Simulation summary

Compound & Space group & System & Functional & Remark & Density of states within about 0.2 eV of the Fermi level [states/eV per atom] \\
\hline
tetragonal WGeSi & P4/mmm, no. 123 & (110) facet, 9.2 Å slab & WC & doubtful & 0.514 \\
C49 HfSi$_{2}$ & - & (110) facet, 3.6 Å slab & PBE & doubtful & 0.661 \\
hexagonal TiSe & P6$_{3}$/mmc, no. 194 & (10$\bar{1}$0) facet, 11.6 Å slab & PBEsol & - & 0.920 \\
In & - & (10$\bar{1}$1)-oriented film, film thickness ~12 Å & r2SCAN+rVV10 & doubtful: the k-mesh, or the interpolation on it, may be too coarse & 0.586 \\